compound, symmetry, case, functional, mean atomic volume [Å³ per atom]
Ni2CuInSb, "P3m1, no. 156", -, WC, 16
Pb4SeTe3, R-3m, -3% uniaxial strain along [11-20], GFN1-xTB (tight binding), 29